First-principles data

Sc2O [P63mc] / r²SCAN / heat of formation: -2.09 eV per atom
NiCuAl2 [P4/mmm], using the NiPtAl2 cell parameters / SCAN / net magnetic moment μ: 0.00 μB/atom
ordered Cd0.25Mg0.75S [R-3m] / PET-OMAD-S (machine-learned potential) / mean atomic volume: 18.0 Å^3/atom
CaCN2 [R-3m] / r²SCAN / lattice parameter along the a axis: 3.689 Å / cell length c: 14.83 Å / calculated density: 2.283 g/cm³ / mean nearest-neighbor separation: 1.539 Å / mean separation ⟨d⟩ between calcium and its 6 closest neighbors: 2.465 Å [observed: a = 3.67, c = 14.85 Å (CsCl2I type), density = 2.29 g/cm³ (given as specific gravity)]